RPBE gives V_Cu-mediated Zr_Cu diffusion in Cu (space group Fm-3m) (path: the lowest for long-range travel) (remark: the same calculation in PBEsol missed its lab check) a migration volume ΔVm = ∂Em/∂P of 2.9 Å^3, a biaxial strain sensitivity of the activation energy for migration, (111) plane, tension positive, signed minimum over orientations of -42 meV/%, a dE_m/dε for in-plane biaxial strain, (111) plane (ε > 0 in tension, max. over orientations) of -16 meV/%, a lowest (signed) strain coefficient of the migration energy among orientations, under uniaxial tension along [100] of -58 meV/% and a max. dE_m/dε over orientations (uniaxial stress ∥ [100], tensile ε > 0) of 42 meV/%.

r2SCAN predicts that a Ga atom (neighbours O at 1.82, 1.82, 1.86 and 1.88 Å; nearest metal Ga at 2.99 Å; 4.59 Å from the defect) at an O vacancy (charge +1; the missing O was bonded to 1 In, 1 Ga and 1 Zn; nearest metals Ga at 1.6 Å, In at 2.0 Å, Zn at 2.4 Å, Zn at 3.2 Å and Zn at 3.3 Å) in amorphous 1:1:2 indium-gallium-zinc oxide (remark: not checked against measurements; a learned potential made the glass; this method's Ga and In couplings were 30 to 70% too small in two measured radicals; the isotropic part lacks core polarization; this form is never the stable one in HSE06) has a ⁶⁹Ga isotropic hyperfine coupling constant of 26.1 MHz, a smallest-magnitude principal value of the ⁶⁹Ga hyperfine tensor of 24.7 MHz, a principal ⁶⁹Ga HFCC (middle in magnitude) of 25.5 MHz and a largest-magnitude ⁶⁹Ga A-tensor principal component of 28.2 MHz.

PBEsol on HSE06 geometries gives Zn_Ga in Ga1 In1 O4 Zn1 (space group P2/m) (Ga and Zn ordered in rows, charge +1, spin 1, about Cs symmetry, nucleus: Ga with 5 O at 1.85 to 2.15 Å, 1.93 Å from the atom with the most spin, mean of 2 alike) (remark: the sign means little, as η is near 1) a ⁶⁹Ga quadrupolar coupling constant CQ of 11.4 MHz.

RPBE//rev-vdW-DF2 predicts that the reaction Ru(cymene)(chd)* → Ru(chd)* + cymene* on Ru(0001) precovered with 0.6 cymene per nm² (1.59 nm² cell, chd: 1,3-cyclohexadiene, cymene: p-cymene) (remark: the barrier may be too high, as the path starts above the reactants' lowest state; any barrier to entering the layer is left out) has a TS energy vs. gas-phase reactant of 2.42 eV.

DD-r2SCAN predicts that Al on Hf's site next to C on O's site in HfZrO4 (space group Pc) (an ordered alloy, in its lowest form at each charge) (remark: the supercell may bias an open shell's anisotropy; not checked against measurements) has a lowest eigenvalue of the elastic dipole tensor in charge state 0 (positive for lattice expansion) of 0.2 eV, an intermediate eigenvalue of the elastic dipole tensor in charge state 0 (positive for lattice expansion) of 6.8 eV and a P1 in the 0 charge state (elastic dipole principal values ordered P1 ≥ P2 ≥ P3, positive for dilatation of the crystal) of 12.4 eV.

LDA on r2SCAN geometries predicts that slip by 1/2[1-10] on (110) in SiC (space group F-43m) (remark: not checked against measurements) has a γus (normal relaxation only) of 5039 mJ/m².

DD-PBE0 on HSE06 geometries predicts that Fe_i in α-Al2O3 (charge +1, spin 3/2, about Ci symmetry, nucleus: Al with 6 O at 1.84 to 2.03 Å and 1 Fe at 2.19 Å, 2.19 Å from the atom with the most spin, mean of 2 alike) has a quadrupole coupling constant CQ(²⁷Al) of -6.20 MHz and a spin density integrated over the atom's Voronoi cell of -0.019 electrons.

r2SCAN+rVV10 gives the reaction Si-N + H2O → Si-OH + H-N of one molecule with one Si-N bond in non-crystalline Si2N2O (for a single 1.87 Å bond selected for a low-lying final state, target Si attached to 1 O and 3 N, leaving N 3-fold coordinated by Si at 89° and 153° to the bond) (remark: not checked against measurements; a learned potential made the glass) an initial-state energy (molecule next to the bond) referenced to the free gas and the bare glass of -0.51 eV.

r2SCAN predicts that an In atom (bonded to 6 O; 2.54 Å from the defect) at interstitial H (charge -1; as H on metal; nearest metals In at 1.8 Å, In at 2.3 Å, In at 2.5 Å, In at 2.5 Å and In at 3.2 Å) in amorphous In2O3 (remark: not checked against measurements; a learned potential made the glass; usually not the lowest form at this charge; without the cell's charged background, about 0.2 eV higher per unit of positive charge; with the core hole its sign may differ) has an In 1s BE shift (initial state only) vs. mean In BE of the defect-free film of -0.35 eV and an initial-state In 1s core-level binding energy shift relative to the same atom in the defect-free structure of 0.24 eV.

PBEsol on rescaled r2SCAN geometries predicts that a free-standing [001] nanowire (d = 1.28 nm) of Si2 W1 (space group I4/mmm) (75-atom W25Si50 repeat unit) (remark: not checked against measurements) has a per-atom excess energy E_exc vs. bulk (0 K) of 0.707 eV/atom and an effective surface energy γ_eff at 0 K (excess energy per nominal area) of 2.71 J/m2.

PBEsol on rescaled r2SCAN geometries predicts that V_B (q = 0) in B2 Ti1 (space group P6/mmm) (reference state for the removed atom: pure B) (remark: not checked against measurements) has an energy of formation of 3.38 eV.

RPBE gives Pd_5 cluster on the clean Ta-terminated θ-TaN(0001) surface (lowest-energy structure found, unreacted with the surface) (remark: the same calculation in r2SCAN+rVV10 missed its lab check; a larger cell may hold a lower, longer shape) an island binding energy per atom with respect to well-separated adatoms (> 0 if bound) of -0.04 eV, an energy required to detach a single atom from the cluster onto the bare surface as an isolated adatom of -0.05 eV, an Eb = (E_slab + n E_atom − E_cluster/slab)/n of 4.30 eV and a splitting energy into 3-atom + 2-atom adsorbed clusters of -0.01 eV.

r2SCAN predicts that an O vacancy in amorphous In-Ga-Zn oxide (In:Ga:Zn = 4:2:3) (168-atom sample no. 2) (remark: a learned potential made the glass; not checked against measurements; the RPA puts such levels lower in energy) has a trap depth below EC of the (+2/0) level, with the energetically preferred site taken for each charge of -0.27 eV.

CCSD(T)//ωB97X-D3(BJ) predicts that the gas-phase dissociative electron attachment e⁻ + IrH3 → IrH2⁻ + H (remark: not checked against measurements; a ground state's spin is unsure) has a thermochemical onset at 0 K of 2.15 eV.

harmonic transition-state theory on optB88-vdW//rev-vdW-DF2 predicts that the reaction Rh(hfac)* + O* → Rh* + CF3C(O)2CHC(CF3)O* on Rh(211) (hfac: hexafluoroacetylacetonate) (remark: the same calculation in rev-vdW-DF2 missed its lab check on barriers) has a log10 of the site-normalized forward rate constant in s⁻¹ at unit coverages, 200 °C of -4.0, a log10 of the site-normalized forward rate constant in s⁻¹ at unit coverages, 300 °C of -1.0, a log10 of the site-normalized forward rate constant in s⁻¹ at unit coverages, 400 °C of 1.1 and a common logarithm of the rate constant of the back reaction in s⁻¹ per site, at 300 °C and unit coverages of 8.3.

B3LYP-D4/C-PCM predicts that the aqueous cleavage of the Si-O bond of Si(C3H7)(OH)2-OSiH3 (a cluster model of a low-k film or a silane's monolayer) by HF2⁻ (3 additional explicit water molecules, 1 M etchant, associative mechanism) (remark: this method missed its lab check; a lower path may exist) has a Gibbs free energy increase at 25 °C between the two points that define the ωB97M-V barrier of 72.7 kJ mol⁻¹.

PBE0-D3(BJ)//ωB97X-D3(BJ) predicts that electron ionization of gaseous Mn(CO)4 with neutral loss of Mn(CO)3 to leave CO⁺ and 2 free electrons (remark: not checked against measurements; the double hybrid and the other functionals disagree; a ground state's spin is unsure) has a thermochemical onset at 0 K of 15.26 eV.

PBE0-D3(BJ)//ωB97X-D3(BJ) gives the gas-phase dissociative electron attachment e⁻ + Zn(OMe)2 → Zn(OMe)⁻ + OCH3 (remark: not checked against measurements) a thermochemical onset at 0 K of 1.70 eV.

LC-ωPBE-D3(BJ)/SMD//B3LYP-D4 gives the aqueous cleavage of the Si-O bond of Si(CH3)(OH)2-OSiH3 (a cluster model of a low-k organosilicate) by water (helped by H2PO4⁻) (3 further explicit waters, etchant at 1 mol/L, associative path) (remark: this method missed its lab check; the change with temperature is unreliable) a log₁₀(k_TST/s⁻¹) per bond (80 °C, [etchant] = 1 M) of -0.4 and a log₁₀(k_TST/s⁻¹) per bond (160 °C, [etchant] = 1 M) of 0.2.

transition-state theory on r2SCAN+rVV10 predicts that one HCl molecule in SiO2 glass with six Si atoms per OH group (represented by Si36O75H6) (remark: not checked against measurements; the glass is a bond-switching model; may hold only below about 10^5 Pa; uncertain by an order of magnitude or more; a real film may be far more permeable; in some cells the top is approximate, as no saddle converged, or a lower path may be missing) has a log10 permeability in mol/(m s Pa) at 25 °C (dilute-gas limit, median of 5 cells) of -27.9.

HSE06 predicts that the V_Si–H_i center in zinc-blende Si0.5Ge0.5 (ordered alloy, ground-state structure in each charge state) (remark: a charge isn't stable at this strain; not checked against measurements) has a ΔEf at +2% biaxial strain in the (001) plane, lowest-energy defect orientation, q = +1, EF = E_VBM of 95 meV.

rev-vdW-DF2 predicts that HI adsorbed on the Al/Ni termination of NiAl(110) (remark: some starts fell apart, so it may be short-lived) has a nearest-neighbour H_ads–Ni_surf distance of 1.78 Å and an iodine–hydrogen bond length in the adsorbate of 1.77 Å.

HSE06 predicts that V_Ga in zinc-blende GaAs (charge -1, spin 1, about C3v symmetry, nucleus: Ga with 4 As at 2.43 to 2.48 Å, 4.58 Å from the atom with the most spin, mean of 3 alike) (remark: probably depends on the cell's size; the isotropic part lacks core polarization) has a smallest-magnitude principal value of the ⁶⁹Ga hyperfine tensor of 3.36 MHz, a ⁶⁹Ga A-tensor eigenvalue of intermediate magnitude of 3.56 MHz and a ⁶⁹Ga principal hyperfine coupling constant (largest in magnitude) of 7.37 MHz.

r2SCAN+rVV10 gives Al substituting for Ni at the coincidence interface of NiAl(110) with two sheets of graphene (one antisite atom per 1.04 nm², matched at 9:20 surface cells, rotated by 30°, graphene strained by 0.8% and -1.2%) (remark: not checked against measurements; an idealized interface, with no sites tried inside the graphene) a free-surface segregation energy of an antisite atom in NiAl, segregated to the NiAl fracture surface (negative if bound) of -1.29 eV.